Simulation summary

A Si atom (in SiH3; bonded to 3 H, and to S of the surface) of the adsorbed product of the step S-H* + SiH3(NiPr2) → S-SiH3* + HNiPr2 on zinc-blende ZnS(110), with one H2S for each top Zn, a third of them split into SH and H (coverage 0.82 per nm²) was studied in r²SCAN on r²SCAN+rVV10 geometries (remark: the surface is metastable, as it has a lower form; the product may have lower forms), where its ground-state QTAIM charge of Si equals 2.59 e, its Bader charge on core-ionised Si, counting the hole's positive charge equals 1.55 e and its core-hole-induced increase in the adsorbate's Bader electron count (overestimates CT) equals 0.79. Within r²SCAN ΔSCF on r²SCAN+rVV10 geometries, a Si atom (bonded to 3 H and Si; one of 2 alike) of intact adsorbed Si2H6 on amorphous HfO2 surface at a coverage of 6.7 F atoms per nm² (coverage 0.84 per nm²) (remark: its lab check passed, but had no case like this; one small patch, and a learned potential made the glass; the surface is metastable, as it has a lower form) is found to have a BE(Si 2p3/2) relative to E_vac of the surface prior to adsorption (single-line experimental calibration) of 106.66 eV. The Al-N pair (Al(Ge)–N(Ge)) in Ge (at the measured lattice, charge -1, spin 1/2, about Cs symmetry, nucleus: Ge with 4 Ge at 2.45 Å, 6.2 Å from the atom with the most spin, mean of 2 alike) was studied in PBEsol on HSE06 geometries (remark: this charge is never the stable one), where its local spin population from Voronoi analysis equals 0.019 electrons. V_N near the Al2SiO5/GaN(0001) interface (0.8 Å into the GaN from interface 2, the N face, (000-1), of GaN against Al2SiO5, at a site bonded to 3 Ga + 1 Si, Fermi level at the VBM of GaN, against N2 molecules) was studied in HISS (remark: one site in one model; not converged with the cell's size; not checked against measurements), where its E_form(q = -3) equals 17.07 eV. Bi replacing S (Bi(S)) in ordered GeSe0.75S0.25 (P-1, No. 2) (an ordered alloy) was studied in r²SCAN+rVV10, where its unpaired-spin count for q = +1 equals 0.0, its unpaired-spin count for q = 0 equals 1, its unpaired-spin count for q = -1 equals 0.0 and its Bi local moment for q = 0 (PAW sphere) equals 0.25 Bohr magnetons. The P recoil in GaP (F-43m, No. 216) (bonded to 4 Ga, 144-atom cell at 0 K, kicked along [0.17 -1 0.01], 48° from pointing at a bonded neighbour, on a line that passes 1.6 Å from the Ga atom 4.2 Å ahead, one trajectory after a recoil of 17.2 eV) was studied in r²SCAN molecular dynamics, where its PE at 435.99 fs, referenced to the perfect lattice equals 12.15 eV. Within r²SCAN, BAs (F-43m, No. 216) (in compression along [100], other stresses relaxed) is found to have a lateral strain ε_lat normal to the plane containing the load axis and [010] at 24% longitudinal compressive strain of 9.1 %, a lateral strain ε_lat normal to the plane containing the load axis and [010] at 26% longitudinal compressive strain of 10.3 %, a lateral strain ε_lat normal to the plane containing the load axis and [010] at 28% longitudinal compressive strain of 11.5 % and a lateral strain ε_lat normal to the plane containing the load axis and [010] at 30% longitudinal compressive strain of 12.7 %. Within r²SCAN+rVV10, the reaction Si-O + CH3OH → Si-OCH3 + H-O of one molecule with one Si-O bond in non-crystalline silicon oxycarbide containing 9 atom % C but no H (simulation cell Si42C10O64) (at one 1.66 Å bond picked as typical, with the attacked Si bonded to 3 O and 1 C, and the leaving O to 2 Si at an angle of 129° to the bond) (remark: this method missed its lab check on reaction energies; the glass is a bond-switching model) is found to have a ΔG_r (T = 25 °C, p_i = 1 bar for every gas) of 1.25 eV, a ΔG_r (T = 400 °C, p_i = 1 bar for every gas) of 1.96 eV and a ΔG_r (T = 900 °C, p_i = 1 bar for every gas) of 2.84 eV. Within LAK on r²SCAN geometries, bulk SiGe (F-43m) in which S substitutes for 6.25% of the Si (N_S = 1.5×10²¹ cm⁻³) (ordered alloy, periodic array of neutral dopants, at the undoped r2SCAN lattice, site symmetry -43m, no spin-orbit coupling) (remark: not checked against measurements; another form is close in energy, and other methods may prefer it; its carriers are neither clearly free nor bound) is found to have a ΔE_VBM (doped minus undoped, host cores aligned) of -0.195 eV, a spectral weight P_Km(k) of the valence band edge state of 91 % and a S character at the top of the valence band of 3.2 %. Si–O bond cleavage in Si(OSiH3)3-OSiH3 (a cluster model of SiO2) by aqueous F⁻ in the presence of NH4⁺ (3 further explicit waters, etchant at 1 mol/L, its parts already together, associative path) was studied in r²SCAN-D4/SMD//B3LYP-D4 (remark: this method missed its lab check), where its Gibbs free energy barrier at 25 °C (largest rise from the reactants or any preceding minimum) equals 75.1 kJ mol⁻¹ and its log10 of the pseudo-first-order Eyring rate constant per bond in s⁻¹ at 25 °C and 1 mol/L preassociated etchant equals -0.4. Within r²SCAN-D4//ωB97X-D3(BJ), gaseous V(NtBu)Cl3 (name: (tert-butylimido)trichlorovanadium) (remark: not checked against measurements; the ion is at best metastable) is found to have an AIE of 9.16 eV. Within HSE, Ru replacing Mg (Ru(Mg)) in ordered Mg0.25Zn0.75Se (P-43m, No. 215) (an ordered alloy) is found to have a d_min(Ru–Se), q = +2 of 2.36 angstrom, a Δr(Ru) from the lattice site, q = +2 of 0.02 angstrom, a d_min(Ru–Se), q = +1 of 2.39 angstrom, a Δr(Ru) from the lattice site, q = +1 of 0.14 angstrom, a d_min(Ru–Se), q = 0 of 2.54 angstrom and a Δr(Ru) from the lattice site, q = 0 of 0.00 angstrom. the reaction Ni(tmeda)Cl2(g) + 6 [AlH(CH3)2]2(g) → NiAl3(s) + 7 Al(CH3)3(g) + 2 Al(CH3)2Cl(g) + CH3N(CH3)CH2CH2NCH2(g) + 13/2 H2(g) (tmeda: tetramethylethylenediamine) was studied in rev-vdW-DF2 (remark: this method missed its lab check, putting depositions too far uphill), where its ΔE_el for the reaction equals 1.57 eV, its reaction Gibbs energy at 200 °C with all gaseous species at partial pressures of 1 bar equals -6.07 eV, its reaction Gibbs energy at 300 °C with all gaseous species at partial pressures of 1 bar equals -7.50 eV and its reaction Gibbs energy at 400 °C with all gaseous species at partial pressures of 1 bar equals -8.93 eV. Within r²SCAN + Kubo-Greenwood on PBEsol geometries, zinc atoms randomly occupying ruthenium lattice sites in Ru (P6_3/mmc, No. 194) (3.1 per 100 lattice sites, atoms at rest, averaged over directions) is found to have a residual (zero-temperature) resistivity of 17.3 μΩ-cm and a residual resistivity per unit defect concentration of 5.5 μΩ cm per % of sites. Cleavage along the (001) plane of SiO2 (P4_2/mnm, No. 136) (rutile-type structure, cut between atomic planes 1.33 Å apart, with Si and O outermost on both sides) was studied in r²SCAN (remark: on a k-mesh that may miss the band edges), where its calculated band gap at a rigid opening of 1.4 Å equals 1.56 eV, its calculated band gap at a rigid opening of 1.9 Å equals 0.88 eV, its calculated band gap at a rigid opening of 2.6 Å equals 0.53 eV and its calculated band gap at a rigid opening of 3.6 Å equals 0.47 eV. Within ωB97M-V/C-PCM//B3LYP-D4, the aqueous cleavage of the Si-Si bond of SiH2(SiH3)-SiH3 (a cluster model of silicon) by OH⁻ (2 further explicit waters, etchant at 1 mol/L, associative path) (remark: this method missed its lab check; the change with temperature is unreliable) is found to have a lg(k/s⁻¹) per bond from Eyring theory at 80 °C and c(etchant) = 1 mol/L of 6.1. Within r²SCAN, an O atom (bonded to 1 In and 2 Zn; 3.53 Å from the defect) at an O vacancy (charge +2; the missing O was bonded to 1 In and 3 Zn; nearest metals Zn at 1.7 Å, Zn at 1.9 Å, Zn at 2.5 Å, In at 2.7 Å and Zn at 3.3 Å) in non-crystalline In-Zn oxide of metal composition In:Zn = 1:5 (remark: such values missed their lab check; a learned potential made the glass; includes a lasting rearrangement of the glass) is found to have a ¹⁷O quadrupolar coupling constant C_Q of -2.99 MHz and an EFG asymmetry parameter η of 0.45. Diffusion of interstitial Ru in Mo3Si (Pm-3n, No. 223) was studied in r²SCAN, where its Bader charge on Ru at the saddle point equals -1.25 e, its magnetic moment of Ru at the transition state equals 0 Bohr magnetons, its saddle-point relaxation volume equals 25.0 Å3, its shortest Ru-Si interatomic distance at the saddle point equals 2.10 angstrom and its shortest Ru-Mo interatomic distance at the saddle point equals 2.25 angstrom. The etch step H2O2(g) → H2O (near the surface, with no covalent bond to it) + O (on the site's neighbour Si and a further Si), with the surface's Si-Si and As-Si parted (the first reaction of H2O2 near the Si-Si back bond of (*Si)2(*SiH)SiH; doped with As; As in place of a subsurface Si, two bonds from the site) on (2×1)-reconstructed Si(100) surface with each dimer atom capped by a single H (1.18 nm² cell) was studied in HSE06-D3(BJ)//r²SCAN+rVV10 (remark: a state is metallic, and so sensitive to the k-mesh; its electronic state is in doubt; its k-points omit Γ, so the gap may be too wide), where its calculated band gap of the thin slab before the reaction step, including surface states equals 0.00 eV and its calculated electronic band gap of the thin slab in the transition structure, with surface states included equals 0.05 eV. A freestanding (101) thin film (t = 0.67 nm) of Os2Al3 (I4/mmm, No. 139) (11 atomic layers, both faces Al-terminated and cut 0.59 Å above the next Al layer, 300 K, current along [010]) was studied in RPBE on rescaled r²SCAN geometries (remark: not checked against measurements), where its G_ball/W equals 5.06 G₀/nm, its ballistic conductance per unit cross-sectional area equals 0.580 ×10¹⁵ S/m², its (G_bal/A)/(G_bal/A)_bulk equals 1.08 and its conductivity relative to bulk at the same constant relaxation time equals 0.587. A free-standing 0.65 nm thick (111) film of HfN (Fm-3m) (5 atomic layers, both faces Hf-terminated, 300 K, current along [10-1]) was studied in RPBE on rescaled r²SCAN geometries (remark: not checked against measurements; very sensitive to the Fermi level), where its ballistic-limit G/W (chemical potential shift Δμ = -0.2 eV) equals 9.93 G₀/nm, its ballistic-limit G/W (chemical potential shift Δμ = -0.1 eV) equals 8.23 G₀/nm, its ballistic-limit G/W (chemical potential shift Δμ = +0.1 eV) equals 3.94 G₀/nm and its ballistic-limit G/W (chemical potential shift Δμ = +0.2 eV) equals 4.05 G₀/nm. the gas-phase reaction Mo(CO)5 + Si(OH)3(Si(OH)3) → Mo(Si(OH)3)2(CO)5 (second reactant: a molecular model of an oxygen vacancy, which is an Si-Si bond; surface modeled: silica) was studied in PBE0-D3(BJ)//ωB97X-D3(BJ) (remark: not checked against measurements), where its reaction enthalpy ΔH_r (298 K) equals -92.2 kJ mol⁻¹. Within RPBE//r²SCAN+rVV10, the reaction Y(OCH3)* + CH3OH(g) → Y(OCH3)2* + H* (on O) at a top Y atom (originally bonded to 5 O) on pristine bixbyite Y2O3(111) surface (1.94 nm² cell) (remark: not checked against measurements; a state may be metastable) is found to have a reaction energy of ligand uptake of -1.03 eV. Within r²SCAN + one-dimensional multiphonon theory with HSE06 coupling, the Si-vacancy pair (Si(C)–Va(C)) in 4H-SiC (on the hexagonal site of C and the quasi-cubic site of C, net spin 0 μB at charge 0 and 1 μB at charge -1) (remark: such values missed their lab check badly, and real capture can be far faster) is found to have a direct NMP electron capture cross section, 300 K, charge state 0 of 2.7e-16 cm².